Simulation summary

PET-OMat-S (machine-learned potential) run on Sc4Co3Ga (space group P4/mmm), Pb atom occupying a Ga lattice site (PbGa), 1/4 substitution finished: substitution energy E_sub = 0.93 eV
r2SCAN+D3(BJ) run on Na2Te2O7 (space group Imma), Ag atom occupying a Na lattice site (AgNa) (site 1 of 2), 1/8 substitution finished: substitution energy E_sub = 3.53 eV
r2SCAN run on CdI3 (space group C2), Se substituting for I (site 2 of 4), 1 in 36 finished: substitution energy E_sub = 1.42 eV
PBEsol run on TiPdSi (space group Pnma), Zr atom occupying a Ti lattice site (ZrTi), 1/8 substitution finished: substitution energy E_sub = -0.34 eV
PET-MAD-S 1.6 (machine-learned potential) run on PdS (space group P-3m1), Cl substituting for S, under +2% of biaxial strain in the (0001) plane, 1 in 18 finished: substitution energy E_sub = -0.03 eV
r2SCAN run on TaAs (tantalum arsenide) (space group I4_1md), Cd atom occupying a Ta lattice site (CdTa), 1/18 substitution finished: substitution energy E_sub = 3.41 eV
r2SCAN run on CaY2Cu2Al7 (space group R-3m), Ga atom occupying an Al lattice site (GaAl) (6-fold site), 1/28 substitution finished: substitution energy E_sub = -0.05 eV
PET-MAD-S 1.6 (machine-learned potential) run on ordered Mg0.2Cd0.4Hg0.4Te (space group Cm), Zn atom occupying a Hg lattice site (ZnHg) (site 1 of 2), 1/6 substitution finished: substitution energy E_sub = -0.73 eV
SG4 run on ordered Ge2.5Si4.5C (space group Pm), Sn atom occupying a Si lattice site (SnSi) (site 4 of 9), 1/18 substitution finished: substitution energy E_sub = 0.82 eV
PET-OMat-S (machine-learned potential) run on Au3AgSn3 (space group R-3), Zn atom occupying an Ag lattice site (ZnAg), 1/4 substitution finished: substitution energy E_sub = -0.02 eV
r2SCAN run on MgIn2SnAs4 (space group I-42m), Ge substituting for In, 1 in 10 finished: substitution energy E_sub = 1.51 eV
PBEsol run on SrPtCuGa2 (space group Cmme), Al substituting for Ga (5-fold site), 1 in 12 finished: substitution energy E_sub = 0.15 eV
PET-MAD-S 1.6 (machine-learned potential) run on ordered In0.875Ga0.125As0.625Sb0.375 (space group Pm), Se atom occupying an As lattice site (SeAs) (site 4 of 5), 1/10 substitution finished: substitution energy E_sub = -0.34 eV
PET-MAD-S 1.6 (machine-learned potential) run on Rh2NiZn3 (space group P-3m1), Al atom occupying a Zn lattice site (AlZn) (next to 1 Ni, 7 Rh and 6 Zn), 1/18 substitution finished: substitution energy E_sub = -1.48 eV
r2SCAN+D3(BJ) run on HfNb3C4 (space group Cmmm), Ti atom occupying a Nb lattice site (TiNb) (site 1 of 2), 1/12 substitution finished: substitution energy E_sub = -0.76 eV
r2SCAN+rVV10 run on ZnHfN2 (space group I-42d), C atom occupying a N lattice site (CN), 1/16 substitution finished: substitution energy E_sub = 4.12 eV
LDA run on LaCo2BP (space group I4mm), K atom occupying a La lattice site (KLa), 1/5 substitution (remark: doubtful: it includes the strain energy of another functional's geometry) finished: substitution energy E_sub = 2.47 eV
HSE06 run on InSb-IV (space group Cmcm), Bi substituting for In (site 2 of 2), 1 in 12 (remark: doubtful: it includes the strain energy of another functional's geometry) finished: substitution energy E_sub = 0.38 eV
WC run on BaAg3In4 (space group P4/mmm), Cs atom occupying a Ba lattice site (CsBa), 1/4 substitution (remark: doubtful: it includes the strain energy of another functional's geometry) finished: substitution energy E_sub = 1.63 eV
r2SCAN run on MgZn6S3Te4 (space group Cm), As atom occupying a Te lattice site (AsTe) (site 3 of 4), 1/12 substitution (remark: doubtful) finished: substitution energy E_sub = 1.21 eV
SCAN+rVV10 run on LiNbO3-type zinc metatitanate, In atom occupying a Zn lattice site (InZn), 1/8 substitution (remark: doubtful: it includes the strain energy of another functional's geometry) finished: substitution energy E_sub = 1.23 eV
PBEsol run on Mn11Si5 (space group Pm-3m), Al atom occupying a Si lattice site (AlSi) (site 1 of 3), 1/10 substitution (remark: doubtful: the cells may be in different spin or electronic states, so their differences needn't come from the stated change) finished: substitution energy E_sub = 0.70 eV
r2SCAN run on Y2AgZn4Al3 (space group C222), Mg atom occupying a Zn lattice site (MgZn) (site 2 of 3), 1/12 substitution finished: substitution energy E_sub = 0.66 eV
PBEsol run on wurtzite-stannite MgCu2SiSe4, C atom occupying a Se lattice site (CSe) (site 3 of 3), 1/16 substitution finished: substitution energy E_sub = 3.60 eV